Crystal & Case & Functional & Remark & Oxygen-17 quadrupolar coupling C_Q [MHz] \\
\hline
low-density non-crystalline InGaZnO4 (mass density 5.53 g/cm³) & O atom (bonded to 2 Ga and 1 Zn at 1.81 to 2.01 Å), pristine, quenched model 6 & HSE06 on r2SCAN geometries & such values missed their lab check; a learned potential made the glass & 4.98 \\